DFT results

## Ge2Te3 in P-31m, temperature: 300
Boltzmann equation in r2SCAN+rVV10 results
remark: without scattering by electrons
lattice thermal conductivity in its worst direction at 300 K by the Boltzmann equation in r2SCAN: 0.95 W/(m K)
ratio of the best direction's lattice thermal conductivity to the worst's at 300 K by the Boltzmann equation in r2SCAN: 2.52